According to transition-state theory on optB88-vdW//r2SCAN+rVV10, the reaction Ru(EtCp)2 → Ru(EtCp)* + EtCp* (Ru(EtCp)2 = bis(ethylcyclopentadienyl)ruthenium) at a full inhibitor layer of butylphosphonic acid (bound by BuPO3H2 → PC4H10O3* + ½ H2; 5.4 per nm²), less one molecule per cell, on pristine W(110) (1.48 nm² slab cell, gas phase at 10 Pa) (remark: not checked against measurements; from a constrained structure, not a true saddle; the inhibitors move aside, over an unknown barrier; the reference layer relaxed to a lower form; with estimated vibrations) has a log10(k/s⁻¹) from the adsorbed state at 250 °C of -79.2. According to DFT (r2SCAN), an O atom (bonded to 3 Ga; 2.35 Å from the defect) at an O vacancy holding one H (charge +1; as H on metal; the missing O was bonded to 3 Ga; nearest metals Ga at 2.0 Å, Ga at 2.2 Å, Ga at 2.7 Å, Ga at 3.0 Å and Ga at 3.3 Å) in amorphous ternary oxide containing indium and gallium in a mole ratio of 1 to 5 (remark: such values missed their lab check; a learned potential made the glass; includes a lasting rearrangement of the glass) has a ¹⁷O C_Q of 7.08 MHz and an asymmetry parameter η of the electric field gradient tensor of 0.23. At the PBEsol + SOC + Boltzmann transport level, CsCl-type IrAl(110) roughened by a two-layer-high mound of about one monolayer of its own atoms (in-plane cell area 101 Å²) (remark: the same calculation in r2SCAN missed its lab check on pure metals; a wider cell would probably scatter more) shows a non-specularity 1 − p of electron scattering (0 if specular) of 0.392, a ⟨Δρ·d⟩ per surface, average over current directions, thick film of 17.00 μΩ cm nm, a (ρ − ρ_bulk)·d per surface of a thick film, current parallel to [001] of 14.69 μΩ cm nm and a (ρ − ρ_bulk)·d per surface of a thick film, current parallel to [1-10] of 19.22 μΩ cm nm. At the LAK + Boltzmann transport with a constant mean free path level, cubic intermetallic Os3Sn7 (Im-3m, cubic) (r2SCAN-relaxed structure) (remark: the same calculation in r2SCAN missed its lab check) shows an apparent carrier concentration from the magnitude of the mean Hall coefficient at 295 K of 0.598 ×10²² cm⁻³ and a Hall mobility μH at 295 K per nanometer of mean free path of 4.31 cm²/(V s). According to optB88-vdW//r2SCAN+rVV10, the reaction O-H* + SiMe3(NMe2) → O-SiMe3* + HNMe2 (SiMe3(NMe2) = (dimethylamino)trimethylsilane) on 4H-SiC(0001) with 1 ML of OH (one atop each surface Si) (supercell area of 0.98 nm²) (remark: not checked against measurements; on the hexagonally stacked one of this polytype's two terraces) has a ΔE, separated reactants → adsorbed products of -0.90 eV, a ΔE, separated reactants → separated products of -0.43 eV and a gaseous product desorption energy of 0.47 eV. At the transition-state theory on r2SCAN+rVV10 level, the reaction C2H3O2* + NH3 → AcOH + NH2* at a full inhibitor layer of acetic acid (bound by AcOH + OH* → C2H3O2* + H2O; 0.7 per nm²) on methylated amorphous SiO2 as a model for SiOCH, with 2.8 Si–CH3 nm⁻² and 1.4 OH nm⁻² (1.45 nm² slab cell, gas phase at 10 Pa) (remark: this method missed its lab check on layers' densities and losses; one patch of a glass that a learned potential made; the slab may have a lower form) shows a log10 of the net rate per site in s⁻¹ at 150 °C, ignoring competing reactions of -3.3, a log10 of the net rate per site in s⁻¹ at 250 °C, ignoring competing reactions of -2.7, a log10 of the net rate per site in s⁻¹ at 350 °C, ignoring competing reactions of -2.2 and a log10 of the net rate per site in s⁻¹ at 450 °C, ignoring competing reactions of -1.8. According to DFT-PBEsol, the Σ21 (111) twist grain boundary in fcc Al (remark: the same calculation in r2SCAN missed its lab check) has a grain boundary energy per unit area of 0.255 J/m2. At the LDA on r2SCAN+rVV10 geometries level, a free-standing α-Al2O3(10-10) thin film (corundum, R-3c, 12 cation layers) (planes indexed using lattice constants 4.8, 4.8, 13.0 Å, after adsorption of 9 H2O on each face of the 62 Å² cell) (remark: not checked against measurements; some molecules are loosely bound and turn easily; sensitive to the arrangement of H) shows an abs. face-to-face vacuum-level offset of 0.01 eV.